According to PBEsol, the band of the O-H stretch of OH bonded to Hf and Si (one mode per cell) at the reacting site before the step O-HfCl2(OH)* + H2O → O-HfCl(OH)2* + HCl (earlier: HfCl4 binds at O-H and loses Cl as HCl, then H2O replaces the grafted group's Cl with OH, releasing HCl) on hydroxylated α-cristobalite SiO$_{2}$(101) (single silanols, 4.9 OH/nm²) (1.6 nm² cell) has a mean internuclear distance r of the bonds taking part in the stretch of 0.981 Å.